Simulation summary

At the HSE06 level, a (100)-oriented film of potassium trifluoromanganate (KMnF₃) (approximately 9 Å thick) (remark: not the ground state) shows a magnetic moment of 1.00 μB/atom.
According to r2SCAN, a Cr-for-Mo substitution (Cr_Mo) in cubic perovskite BaMoO₃ [Pm3̄m] (1-in-8 replacement) (remark: doubtful: the cells may be in different spin or electronic states, so their differences needn't come from the stated change) has a DOS within ~0.4 eV of EF of 0.304 states/eV per atom.
At the vdW-DF level, a neutral Sb-on-In antisite defect (Sb_In) (site 3 of 5) in trigonal Ga1 In5 P4 Sb2 [P3m1] (periodic cell with 36 atoms) shows a theoretical electronic gap between occupied and empty levels of 0.000 eV.
At the r2SCAN level, a trigonal Ba1 La1 Si2 Zn2(112̄0) slab [P3̄m1] (film thickness 6.4 Å) shows an average nearest-neighbour interatomic distance of 2.696 Å, a z_max − z_min of the slab's atomic positions of 4.833 Å and a minimum interatomic distance of 2.395 Å.